Computed values

When Ti₂Pt [I4/mmm, No. 139] is calculated with HSE06, the lowest optical phonon at the zone centre (negative if imaginary) is 146.2 cm⁻¹.